Simulation summary

Calculations on TbCrTeO6 in P-31c (at 300 K) with r²SCAN+U yield a lattice thermal conductivity of 11 W/(m K), an isotopically pure lattice thermal conductivity of 11 W/(m K), a lattice thermal conductivity in 100 nm grains of 7.0 W/(m K), a lattice thermal diffusivity of 4.5 mm²/s, an isochoric heat capacity of 2.45 MJ/(m³ K) and a heat capacity weighted anharmonic linewidth percent of frequency of 0.79.

With r²SCAN+U+rVV10, we obtain for CoMnO4 in Pmc21 (at 600 K) a lattice thermal conductivity (a) of 72 W/(m K), a lattice thermal conductivity (b) of 64 W/(m K) and a lattice thermal conductivity (c) of 2.2 W/(m K).

With r²SCAN, we obtain for Ti2Se in Pnma (at 600 K) (remark: metallic, and in good metals electrons carry most of the heat; the lattice part leaves out scattering by electrons, so may be too high) a lattice thermal conductivity of 4.0 W/(m K), an isotopically pure lattice thermal conductivity of 4.1 W/(m K), a lattice thermal conductivity in 100 nm grains of 3.2 W/(m K), a lattice thermal diffusivity of 1.6 mm²/s, an isochoric heat capacity of 2.49 MJ/(m³ K) and a heat capacity weighted anharmonic linewidth percent of frequency of 1.0.

With r²SCAN+U, we obtain for Ga2CrMoO6 in C2/c (at 300 K) a lattice thermal conductivity of 25 W/(m K), an isotopically pure lattice thermal conductivity of 26 W/(m K), a lattice thermal conductivity in 100 nm grains of 11 W/(m K), a lattice thermal diffusivity of 9.5 mm²/s, an isochoric heat capacity of 2.69 MJ/(m³ K) and a heat capacity weighted anharmonic linewidth percent of frequency of 0.59.

With r²SCAN+rVV10, we obtain for potassium tetraselenoantimonate (K3SbSe4) in R3c (at 300 K) a lattice thermal conductivity (a) of 0.35 W/(m K), a lattice thermal conductivity (b) of 0.35 W/(m K) and a lattice thermal conductivity (c) of 0.33 W/(m K).

With r²SCAN, we obtain for Na2Cu2ZrS4 in C2/m (at 300 K) a lattice thermal conductivity (a) of 1.8 W/(m K), a lattice thermal conductivity (b) of 2.7 W/(m K) and a lattice thermal conductivity (c) of 1.1 W/(m K).

Calculations on CaNbF7 in P21/m (at 300 K) with r²SCAN yield a lattice thermal conductivity (a) of 1.2 W/(m K), a lattice thermal conductivity (b) of 1.1 W/(m K) and a lattice thermal conductivity (c) of 1.2 W/(m K).

Calculations on open-framework elemental silicon (Si24) (at 600 K) with r²SCAN yield a lattice thermal conductivity (a) of 39 W/(m K), a lattice thermal conductivity (b) of 28 W/(m K) and a lattice thermal conductivity (c) of 15 W/(m K).